First-principles data

amorphous SiO2 film surface with an areal OH density of 4.1/nm², bis(cyclopentadienyl)dimethylhafnium adsorbed on a full inhibitor layer of trimethoxy(propyl)silane (bound by Si(nPr)(OMe)3 + H* → SiC5H13O2* + CH4O; 2.8 per nm²), less one molecule per cell,, 1.45 nm² slab cell, gas phase at 10 Pa; transition-state theory on HSE06-D3(BJ)//r2SCAN+rVV10 (remark: not checked against measurements; one patch of a glass that a learned potential made; the slab has a lower form; with estimated vibrations); log10 θeq of the intact molecule at 250 °C, neglecting reactions: -6.7